Calculated properties

| crystal | symmetry | system | functional | remark | surface energy [J/m²] |
|---|---|---|---|---|---|
| monoclinic CuAl₃PN₅(102̄) surface | P2₁, no. 4 | - | r2SCAN meta-GGA | - | 1.92 |
| Fe5Co4Si | R-3m | (0001) surface | r2SCAN meta-GGA | - | 2.79 |
| ZrCuSb2 | Pmmn | (001) surface | r2SCAN meta-GGA | - | 0.62 |
| hexagonal Ca₃Mg₂Te₅(213̄0) surface | P6₃/mmc, no. 194 | - | r2SCAN+rVV10 | - | 0.67 |
| tetragonal Sc₂AgZn(100) surface | P4/mmm, no. 123 | - | r2SCAN meta-GGA | - | 1.55 |
| monoclinic CsMgAlTe₃(001) surface | C2/c, no. 15 | - | r2SCAN+rVV10 | - | 0.23 |
| rhombohedral KNdTeSe(101̄4) surface | R3m, no. 160 | - | r2SCAN+rVV10 | - | 0.43 |
| SnGeSe2 | R3m | (21-34) surface | r2SCAN+rVV10 | - | 0.38 |
| HgXe35 | P-6m2 | (0001) surface | r2SCAN+rVV10 | - | 0.08 |
| orthorhombic lead zirconate(120) surface | Pbam, no. 55 | - | r2SCAN meta-GGA | - | 0.84 |
| monoclinic beryllium sulfide(101̄) surface | Cc, no. 9 | - | r2SCAN meta-GGA | - | 0.75 |
| rhombohedral Cs₄Rb₈Cu₁₂SbO₄(AsO₄)₇(112̄3) surface | R3m, no. 160 | - | r2SCAN meta-GGA | may be polar | 0.56 |
| cubic germanium telluride(210) surface | P2₁3, no. 198 | - | r2SCAN meta-GGA | - | 0.22 |
| Ca2Tl3InN | P3m1 | (01-12) surface | r2SCAN+rVV10 | - | 0.61 |
| tetragonal ZnSiTeO₆(110) surface | P4₂nm, no. 102 | - | r2SCAN meta-GGA | - | 1.12 |
| triclinic ZnIn₁₀Al₈SiP₂₀(2̄12) surface | P1, no. 1 | - | r2SCAN+rVV10 | - | 0.99 |